Calculated properties

compound & space group & system & functional & remark & result \\
\hline
tetragonal Pt₂PdNi₆ & P4₂/mnm & - & PBEsol+DMFT & - & largest long-lived d-shell local moment in the paramagnetic state 0.363 μB; maximum short-time (τ = 0) d-shell moment 1.055 μB; mass enhancement m*/m 2.047 \\
tetragonal Mg₅AgZn₂ & I4/mcm & Cd at the Zn position (CdZn), 12.5% Cd & r2SCAN+SOC & - & average DOS within approximately ±0.4 eV of the Fermi level 0.306 states/eV per atom \\
rhombohedral Hf₂CrMn₃ & R-3m & neutral missing Cr atom (VCr), 24-atom cell, from the pure elements & PBEsol & - & defect formation enthalpy ΔHf 3.00 eV \\
Pt4SSe4Te3 & P1 & Bi substituting for Pt (next to 1 S, 1 Se and 4 Te), 1 in 8 & r2SCAN+rVV10 & - & average DOS within approximately ±0.4 eV of the Fermi level 0.237 states/eV per atom \\
GeSiO4 & Pmmm & F substituting for O (next to 3 Ge), 1 in 32 & HSE06 & doubtful: it includes the strain energy of another functional's geometry & substitution energy E_sub 3.30 eV \\
tetragonal InGaAsSb & P-4m2 & Sn at the As position (SnAs) (next to 4 Ga), 1 in 8 & PET-OMAD-S (machine-learned potential) & - & substitution energy E_sub 0.78 eV \\
SrCaAg & C2/m & - & PBEsol & - & bulk modulus B 24 GPa \\
hexagonal Ni₃In₂ & P6₃/mmc & (10-11) surface plane, 8.5 Å film & PBEsol & - & average DOS within approximately ±0.2 eV of the Fermi level 0.618 states/eV per atom \\
tetragonal Mn₅FeNi₄ & P4/m & - & r2SCAN & - & a-axis length 6.499 Å; c lattice constant 2.902 Å \\
tetragonal NaAgAl₂Se₄ & I-4 & - & LDA & - & enthalpy of formation -0.80 eV per atom \\
SrVO2H & P4/mmm & Ni substituting for V, 1 in 8 & PBEsol+U & - & average DOS within approximately ±0.4 eV of the Fermi level 0.172 states/eV per atom; spin polarization near EF 99.99 %; total magnetic moment per cell 15 μB; largest single-site spin moment (m_max) 1.818 μB \\
InAl2As3 & Cc & Ti substituting for Al (site 1 of 2), 1 in 12 & TASK & - & total magnetic moment per cell 1 μB; largest single-site spin moment (m_max) 0.998 μB \\